According to r2SCAN+rVV10, EuMg2Sb2 (europium magnesium antimonide) (P-3m1) has a modulus of the Eu atomic spin moment with SO coupling of 6.88 μB. At the r2SCAN+rVV10 level, CsLiAg2Cl4 (cesium lithium silver chloride) (I-42m) shows an effective mass of electrons in the (001) plane of 0.36 m0 and an effective mass of electrons along the crystallographic c axis of 0.59 m0. According to DFT (r2SCAN), Sr3Pd4Si2 (strontium palladium silicide) (C2/m) has a nearest-neighbour Pd–Si distance of 2.49 angstrom and a nearest-neighbour Sr–Pd distance of 3.13 angstrom. According to r2SCAN+rVV10, C9H18N2O4 (P2_1) has a hole mass along the a-axis of 2.9 m0 and an effective hole mass parallel to b of 19 m0.